Formula; Space group; Case; Method; Remark; Work function φ [eV]; expt.
AlAs (aluminum arsenide); -; (001) surface slab, thickness: approx. 8 Å; PBEsol; -; 4.84; -
W (tungsten); -; (110) face, 4.5 Å thick film; WC; -; 4.67; work function 5.22 eV (single crystal, (110) face, field emission)
HfTi2N3(110) surface; I4/mmm; 6.5 Å thick film; PBE; -; 2.49; -
W3GeSi5(010) surface; Imm2; 19.5 Å thick film; PBEsol; -; 4.97; -
L10 MnGa(110) surface; P4/mmm; 7.7 Å thick film; r2SCAN; doubtful; 4.58; -
TiFe; -; (110) surface slab, thickness: approx. 12 Å; PBEsol; -; 4.53; -
Cu2InAl3(110) surface; Fmm2; 6.5 Å thick film; PBEsol+D3(BJ); -; 4.45; -
Ge2MnTe4; R3m; 2D sheet, 2 ML; LDA; doubtful; 4.95; -
Ta2Nb3CN4(110) surface; I4/mmm; 4.4 Å thick film; PBE; -; 2.94; -
SrMn2As2(11-20) surface; P-3m1; 4.0 Å thick film; r2SCAN; not the ground state; 3.18; -
PdBiSb(010) surface; P-1; 10.9 Å thick film; PBE; -; 4.28; -
ZrOS; P3m1; sheet, 3 layers; LDA; doubtful; 3.45; -